First-principles data

compound; system; functional; remark; result
Ni4 cluster adsorbed on clean TaC(100); lowest-lying isomer found, unreacted with the support; r2SCAN+rVV10; this method missed its lab check; "energy gain per atom on clustering of isolated adatoms (positive if clustering is favorable) 0.80 eV; reaction energy for cluster(N) → cluster(N−1) + isolated adatom, all adsorbed 1.19 eV; E_f/atom, referenced to the bulk metal 0.65 eV; E_b/n relative to isolated gas-phase atoms (positive = bound) 4.20 eV; fragmentation energy into adsorbed clusters of 2 and 2 atoms 1.03 eV"
amorphous Ga2O3; one Kr atom, at one cell's lowest site, centred 2.58 Å from the nearest atom of the undisturbed glass, closest contact Kr to O 2.89 Å; rev-vdW-DF2 on r2SCAN+rVV10 geometries; "not checked against measurements; a learned potential made the glass"; incorporation energy relative to the isolated gas species (negative if bound) 0.67 eV
hafnon (hafnium(IV) silicate); Ti substituting for Hf neighboring the Hf vacancy, charge -1, spin 1/2, about C1 symmetry, nucleus: O with 1 Si at 1.63 Å and 2 Hf at 2.11 to 2.33 Å, 2.69 Å from the atom with the most spin; HSE; this charge is never the stable one; "isotropic part of the ¹⁷O hyperfine tensor -8.37 MHz; ¹⁷O anisotropic hfi parameter (A∥ − a)/2 -7.10 MHz; eQV_zz/h at the ¹⁷O nucleus 3.05 MHz; η 0.84; net spin within the atom's Voronoi cell 0.038 electrons; integrated s spin density inside the atomic PAW sphere 0.001 electrons"
sinoite (disilicon dinitride oxide); B substituting for Si neighboring a N-on-O antisite, q = 0, S = 1, approximate C1 symmetry; PBEsol on HSE06 geometries; "such values missed their lab check; not corrected for spin contamination"; "axial ZFS D_SS from the spin-spin interaction alone 29542 MHz; absolute value of the rhombic ZFS parameter E (spin-spin part) 202 MHz"
(NH₂ + H)/AlN(10-10) (1 NH₂ per top Al site, 1 H per top N site); etch step *Al + *NH + HF(g) + H2O(g) → *Al-F + *NH-H + H2O(g) (HF splitting its H-F bond over Al and NH, with H2O as the proton's relay), cell area 0.93 nm²; RPBE//r2SCAN+rVV10; "not checked against measurements; other bonds change too"; E_rxn (non-interacting products minus non-interacting reactants) -0.20 eV
amorphous mixed oxide of indium, gallium and zinc in the atomic proportions 4:1:1; "In atom (bonded to 6 O; 3.07 Å from the defect) at an O vacancy (charge +2; the missing O was bonded to 4 In; nearest metals In at 2.2 Å, In at 2.5 Å, In at 2.5 Å, In at 2.6 Å and In at 3.1 Å)"; LAK on r2SCAN geometries; "such values missed their lab check, which had only other elements; a learned potential made the glass"; ¹¹⁵In nuclear quadrupole coupling constant (C_Q) -153 MHz
gaseous Ir(hfac)(cod); name: (1,5-cyclooctadiene)(hexafluoroacetylacetonato)iridium; binary-encounter-Bethe (BEB) theory on G0W0 levels//ωB97X-D3(BJ); not checked against measurements; "peak electron-impact TICS 46.6 Å²; electron energy at the ionization cross section maximum 84 eV"
regular Si–O bond in the interfacial region of HfSiO₄ on Si(001); 0.1 Å into the Si from interface 1, the upper (001) face of Si against HfSiO4, total charge 0, reaction: among the atoms of Si-O + H2O, a step that breaks O-H and forms Si-O and O-H; r2SCAN+rVV10; "one path at one site in one model; not checked against measurements"; "initial-state energy relative to the isolated neutral site and gas-phase H₂O -0.55 eV; ΔE_FS vs. neutral site + H₂O(g) 0.69 eV"